Computed values

| Compound | Case | Theory | Remark | Hf 4f7/2 binding energy shift relative to the substrate peak [eV] |
|---|---|---|---|---|
| hydroxylated m-HfO2(-111) slab with 2.3 singly coordinated and 2.3 bridge-bonded OH groups per nm² of surface | surface Hf atom (bonded to 6 O, and to N of the adsorbate; 1.6 Å below the adsorbate-free surface's top heavy atom) beside intact adsorbed (3-aminopropyl)triethoxysilane, adsorbed at an areal density of 0.76/nm² | HSE06 ΔSCF on r2SCAN+rVV10 geometries | its lab check passed, but had no case like this; partly dissociated, with a bond stretched by over 18%; a bond of the surface opens; less sure for a transition metal in a compound | 0.10 |